Computed values

amorphous SiO2 with 4.1 OH per nm², etch step (*O)2SiF2 + MeOH(g) → (*O)SiF2(OCH3) + *OH (MeOH breaking the Si-O back bond; once the site has reacted with 1 HF), at the Si that starts bonded to F at 1.57, F at 1.58, O at 1.59 and O at 1.61 Å, whose 1.61 Å bond breaks, 1.45 nm² cell / transition-state theory on r2SCAN+rVV10 (remark: this method missed its lab check on barriers; a higher saddle may lie on the way; one patch of a glass that a learned potential made; one site of one small amorphous model; the surface is metastable, as it has a lower form) / log10 reaction rate (s⁻¹ per free site, from gas, 1 Torr, 250 °C): -4.4 / log10 reaction rate (s⁻¹ per free site, from gas, 1 Torr, 600 °C): -1.9 / log10 of the rate constant in s⁻¹ for reaction from the adsorbed state at 25 °C: -11.3 / log10 of the rate constant in s⁻¹ for reaction from the adsorbed state at 250 °C: -1.4 / log10 of the rate constant in s⁻¹ for reaction from the adsorbed state at 600 °C: 3.9
Si(110) surface with its remaining dangling bonds terminated by H, reaction SiH3Cl(g) → SiH3* + Cl* (dissociative adsorption) at two top atoms that surface each other across a trough (bare Si and bare Si), in-plane supercell area 1.25 nm² / transition-state theory on r2SCAN+rVV10 (remark: this method missed its lab check on barriers) / base-10 logarithm of the per-site rate (s⁻¹, per free site) of barrier crossing from the gas at 1 Torr and 400 °C: 0.9 / base-10 logarithm of the per-site rate (s⁻¹, per free site) of barrier crossing from the gas at 1 Torr and 600 °C: 1.4 / base-10 logarithm of the per-site rate (s⁻¹, per free site) of barrier crossing from the gas at 1 Torr and 800 °C: 1.8 / base-10 logarithm of the per-site rate (s⁻¹, per free site) of barrier crossing from the gas at 1 Torr and 1000 °C: 2.0 / log10 of the rate constant in s⁻¹ from the adsorbed state at 400 °C: 9.1 / log10 of the rate constant in s⁻¹ from the adsorbed state at 600 °C: 9.8
clean Si₀.₅Ge₀.₅(001) surface with (2×1) periodicity, reaction SiH4(g) → SiH3* + H* (dissociative adsorption) at the two atoms of one dimer (bare Si and bare Si), in-plane supercell area 2.46 nm² / transition-state theory on RPBE//r2SCAN+rVV10 (remark: r2SCAN+rVV10 missed its lab check on barriers; one random arrangement of the alloy) / base-10 logarithm of the per-site rate (s⁻¹, per free site) of barrier crossing from the gas at 1 Torr and 400 °C: -0.5 / base-10 logarithm of the per-site rate (s⁻¹, per free site) of barrier crossing from the gas at 1 Torr and 600 °C: 0.3 / base-10 logarithm of the per-site rate (s⁻¹, per free site) of barrier crossing from the gas at 1 Torr and 800 °C: 0.9 / base-10 logarithm of the per-site rate (s⁻¹, per free site) of barrier crossing from the gas at 1 Torr and 1000 °C: 1.3
β-Si₃N₄(0001) with 6.0 × 10¹⁴ NH₂/cm² and 6.0 × 10¹⁴ NH/cm², etch step (*N)2(*NH)Si(OCH3) + H2O(g) → (*N)2Si(OCH3)(OH)···*NH2 (H2O adding across the Si-N back bond (to *NH)), A_cell = 1.50 nm² / transition-state theory on RPBE//r2SCAN+rVV10 (remark: r2SCAN+rVV10 missed its lab check on barriers) / log10 reaction rate (s⁻¹ per free site, from gas, 1 Torr, 25 °C): -34.0 / log10 reaction rate (s⁻¹ per free site, from gas, 1 Torr, 250 °C): -18.8 / log10 reaction rate (s⁻¹ per free site, from gas, 1 Torr, 600 °C): -10.6
H-saturated 4H-SiC(0001) with single-bilayer steps, reaction CH3(g) + H* → CH4(g) (abstraction by a radical) at a surface C atom at a step's edge, in-plane supercell area 2.62 nm² / transition-state theory on RPBE//r2SCAN+rVV10 (remark: r2SCAN+rVV10 missed its lab check on barriers) / base-10 logarithm of the per-site rate (s⁻¹, per free site) of barrier crossing from the gas at 1 Torr and 1100 °C: 1.6 / base-10 logarithm of the per-site rate (s⁻¹, per free site) of barrier crossing from the gas at 1 Torr and 1350 °C: 2.1 / base-10 logarithm of the per-site rate (s⁻¹, per free site) of barrier crossing from the gas at 1 Torr and 1600 °C: 2.4
Ge(111):Cl (1 Cl per top Ge), etch step (*Ge)3GeCl + H2O(g) → (*Ge)2GeCl(OH) + *GeH (H2O breaking the Ge-Ge back bond), A_cell = 1.25 nm² / transition-state theory on r2SCAN+rVV10 (remark: this method missed its lab check on barriers) / log10 reaction rate (s⁻¹ per free site, from gas, 1 Torr, 25 °C): -31.6 / log10 reaction rate (s⁻¹ per free site, from gas, 1 Torr, 250 °C): -17.2 / log10 reaction rate (s⁻¹ per free site, from gas, 1 Torr, 600 °C): -9.4 / log10 of the rate constant in s⁻¹ for reaction from the adsorbed state at 25 °C: -25.8
Cl-covered Si₀.₇₅Ge₀.₂₅(001)-2×1, coherently strained to Si (−1.0% in-plane strain), reaction SiCl2(g) + Cl* → SiCl3* (insertion in a surface bond) at a surface Si atom, in-plane supercell area 2.36 nm² / transition-state theory on r2SCAN+rVV10 (remark: not checked against measurements; one random arrangement of the alloy) / base-10 logarithm of the per-site rate (s⁻¹, per free site) of barrier crossing from the gas at 1 Torr and 400 °C: 0.4 / base-10 logarithm of the per-site rate (s⁻¹, per free site) of barrier crossing from the gas at 1 Torr and 600 °C: 0.7 / base-10 logarithm of the per-site rate (s⁻¹, per free site) of barrier crossing from the gas at 1 Torr and 800 °C: 0.9 / base-10 logarithm of the per-site rate (s⁻¹, per free site) of barrier crossing from the gas at 1 Torr and 1000 °C: 1.0 / log10 of the rate constant in s⁻¹ from the adsorbed state at 400 °C: 9.4 / log10 of the rate constant in s⁻¹ from the adsorbed state at 600 °C: 9.9
bare α-Al2O3(0001), etch step Br2(g) → Br (on 1 Al) + Br (on 1 O) (Br2 breaking its Br-Br bond), 1.37 nm² cell / transition-state theory on RPBE//r2SCAN+rVV10 (remark: not checked against measurements) / log10 reaction rate (s⁻¹ per free site, from gas, 1 Torr, 600 °C): -0.3 / log10 of the rate constant in s⁻¹ for reaction from the adsorbed state at 25 °C: 1.9 / log10 of the rate constant in s⁻¹ for reaction from the adsorbed state at 250 °C: 6.4 / log10 of the rate constant in s⁻¹ for reaction from the adsorbed state at 600 °C: 8.8
a-HfO₂ surface, F surface density 6.7 nm⁻², etch step *HfF5 + HCl(g) → *HfF5-Cl + H (on 1 O) (HCl splitting its H-Cl bond), at a site where one Hf atom starts bonded to F at 1.89, F at 2.06, F at 2.09, F at 2.15, F at 2.16, O at 1.96 Å, 1.19 nm² cell / transition-state theory on ωB97M-V//r2SCAN+rVV10 (remark: not checked against measurements; one patch of a glass that a learned potential made; one site of one small amorphous model; the surface is metastable, as it has a lower form) / log10 of the rate per empty site in s⁻¹ for gas-phase reactant at 1 Torr crossing the barrier at 25 °C: 2.1 / log10 of the rate per empty site in s⁻¹ for gas-phase reactant at 1 Torr crossing the barrier at 250 °C: 2.2 / log10 of the rate per empty site in s⁻¹ for gas-phase reactant at 1 Torr crossing the barrier at 600 °C: 2.3 / log10 of the rate constant (s⁻¹) from the adsorbed state at 25 °C: 6.1 / log10 of the rate constant (s⁻¹) from the adsorbed state at 250 °C: 8.4 / log10 of the rate constant (s⁻¹) from the adsorbed state at 600 °C: 9.6